{"formula": "the gas-phase abstraction Ni(dmap)2 + OH → Ni(CH3N(CH3)CHCH(CH3)O)(dmap) + H2O", "case": "dmap: 1-dimethylamino-2-propoxide", "xc": "ωB97M-V//ωB97X-D3(BJ) (ωB97X-V for some structures)", "remark": "this method missed its lab check on transition metals' reaction enthalpies; spin-contaminated", "ΔrH(298 K) [kJ mol⁻¹]": -100.4, "ΔG of reaction at 100 °C and 1 bar [kJ mol⁻¹]": -116.8, "ΔG of reaction at 200 °C and 1 bar [kJ mol⁻¹]": -120.6, "ΔG of reaction at 300 °C and 1 bar [kJ mol⁻¹]": -124.5, "ΔG of reaction at 400 °C and 1 bar [kJ mol⁻¹]": -128.2}
{"formula": "amorphous oxide of In and Zn in the atomic ratio 5:1", "case": "In atom (bonded to 6 O; 3.13 Å from the defect) at interstitial H (charge +1; as a hydroxyl; nearest metals In at 2.6 Å, In at 2.7 Å, In at 2.7 Å, In at 2.8 Å and In at 3.0 Å)", "xc": "r2SCAN", "remark": "not checked against measurements; a learned potential made the glass; without the cell's charged background, about 0.2 eV higher per unit of positive charge; with the core hole its sign may differ", "initial-state chemical shift of the In 1s binding energy from its mean in the defect-free film [eV]": 0.17, "ΔEB(In 1s, initial state) with respect to the same site in the defect-free cell [eV]": 0.17}
{"formula": "dissociative electron attachment to gas-phase TaCl₂(OH) yielding Cl⁻ and TaCl(OH)", "xc": "ωB97M-V//ωB97X-D3(BJ)", "remark": "not checked against measurements; a ground state's spin is unsure; spin-contaminated", "thermochemical reaction threshold ΔE(0 K) [eV]": 1.48}
{"formula": "a-SiO₂ (4.1 OH/nm²)", "case": "reaction O-H* + HfCp2Cl2 → O-Hf(C5H5)2Cl* + HCl (HfCp2Cl2 = dichlorobis(cyclopentadienyl)hafnium), 1.45 nm² cell", "xc": "rev-vdW-DF2//r2SCAN+rVV10", "remark": "r2SCAN+rVV10 missed its lab check on barriers; a lower path may exist; one patch of a glass that a learned potential made; the slab has a lower form", "apparent barrier (transition state vs. separated reactants) [eV]": -0.29}